DFT results

- gamma-copper monoiodide (F-43m, #216): r2SCAN+D4 crystallographic density Dx 5.88 g/cm3, decomposition energy ΔEd (compound minus competing phases) 25 meV/atom [experimental value: density = 5.67 g/cm³ (marshite)]
- ThGeO4 (Cmcm): r²SCAN crystallographic density Dx 6.97 g/cm3, decomposition energy ΔEd (compound minus competing phases) 134 meV/atom, cohesive energy (E_coh) 6.41 eV per atom [experimental value: ThGeO4 (scheelite (α), I41/a): density = 8.05 g/cm³ (X-ray density)]
- Fe3Ni2B4 (Immm, #71): r²SCAN crystallographic density Dx 6.94 g/cm3, decomposition energy ΔEd (compound minus competing phases) 82 meV/atom, cohesive energy (E_coh) 5.53 eV per atom, density of states at the Fermi level 0.51 per eV per atom
- TaW4 (I4/m, #87): r²SCAN crystallographic density Dx 18.73 g/cm3, decomposition energy ΔEd (compound minus competing phases) 3 meV/atom, cohesive energy (E_coh) 8.05 eV per atom, density of states at the Fermi level 0.35 per eV per atom
- β-ZrSi (Cmcm): r2SCAN+rVV10 crystallographic density Dx 5.66 g/cm3, decomposition energy ΔEd (compound minus competing phases) -105 meV/atom, cohesive energy (E_coh) 6.40 eV per atom, density of states at the Fermi level 0.24 per eV per atom [experimental value: ZrSi (phase not stated): density = 5.56 g/cm³ (X-ray)]
- caesium hydroxide (CsOH) (Cmc2_1, #36): r2SCAN+rVV10 crystallographic density Dx 4.66 g/cm3, decomposition energy ΔEd (compound minus competing phases) -172 meV/atom, cohesive energy (E_coh) 3.45 eV per atom
- beta-GaO(OH) (Pmn21): r²SCAN crystallographic density Dx 5.40 g/cm3 [experimental value: GaO(OH) (phase not stated): density = 5.23 g/cm³ (orthorhombic)]
- BiRhO3 (R3c, #161): r²SCAN crystallographic density Dx 9.65 g/cm3, decomposition energy ΔEd (compound minus competing phases) 37 meV/atom, cohesive energy (E_coh) 4.31 eV per atom
- lanthanum tantalum oxynitride (LaTaON2) (Pmc2_1, #26): r²SCAN crystallographic density Dx 9.06 g/cm3, decomposition energy ΔEd (compound minus competing phases) 11 meV/atom, cohesive energy (E_coh) 7.10 eV per atom
- NaSn2 (P6/mmm, #191): r²SCAN crystallographic density Dx 5.52 g/cm3, cohesive energy (E_coh) 2.69 eV per atom, density of states at the Fermi level 0.33 per eV per atom
- NiAs-type MgTe (P63/mmc): r2SCAN+rVV10 crystallographic density Dx 4.85 g/cm3, cohesive energy (E_coh) 3.17 eV per atom [experimental value: MgTe (phase not stated): cohesive energy = 571 kJ/mol (heats of formation); MgTe (wurtzite, P63mc): density = 3.85 g/cm³]
- Li5Pt6P6 (Im-3m, #229): r²SCAN crystallographic density Dx 8.88 g/cm3, cohesive energy (E_coh) 4.38 eV per atom, density of states at the Fermi level 0.106 per eV per atom